Computed values

Q: What does r2SCAN give for the (10-10) surface of Ta2RuFe3 (space group P63/mmc) (4.1 Å film)?
A: The N(E) within ~0.2 eV of EF is 0.771 states/eV per atom, the spin polarization near EF is -6.49 % and the largest local magnetic moment (spin contribution) is 3.043 μB.

Q: What does PBEsol give for Nb5WMo4 (space group P4/mmm) (remark: doubtful)?
A: The N(E) within ~0.2 eV of EF is 0.640 states/eV per atom.